CaLaGaAl (F$\bar{4}$3m); r²SCAN; Ca 3d partial density of states at the Fermi level per eV per Ca atom: 0.48; La 5d partial density of states at the Fermi level per eV per La atom: 0.72; La 4f partial density of states at the Fermi level per eV per La atom: 0.15; Ga 4s partial density of states at the Fermi level per eV per Ga atom: 0.040; Ga 4p partial density of states at the Fermi level per eV per Ga atom: 0.44; Al 3p partial density of states at the Fermi level per eV per Al atom: 0.58
Cs$_{4}$Hg$_{2}$PbSn (Amm2); r²SCAN; electron effective mass along the b axis: 0.45 m_e; electron effective mass along [001]: 0.68 m_e; electron effective mass m$_{e}$* along the a direction: 1.2 m_e
ZrFeSi (P4/nmm); r²SCAN; magnetic moment per atom: 0.79 μ_B/atom
MgHf$_{2}$Pd$_{2}$ (P4/mbm); r²SCAN; reflectivity at 450 nm: 52 %; reflectivity at 550 nm: 54 %; reflectivity at 633 nm: 55 %; reflectivity at 650 nm: 55 %